Calculated properties

| Compound | Space group | Functional | Remark | Direct absorption edge (α = 1 μm⁻¹) [eV] | Calculated onset–gap separation (E_onset − E_gap) [eV] | Direct absorption edge (α = 10 μm⁻¹) [eV] | Linear absorption coefficient (direct transitions, 589 nm) [per μm] | Theoretical maximum power conversion efficiency of a 0.5 μm thick solar cell from direct absorption [%] |
|---|---|---|---|---|---|---|---|---|
| RbErBeF6 | P2_1/m, #11 | r²SCAN shifted to the HSE06 gap | 4f levels left out | 10.09 | 0.20 | 10.88 | 0.00 | 0.0 |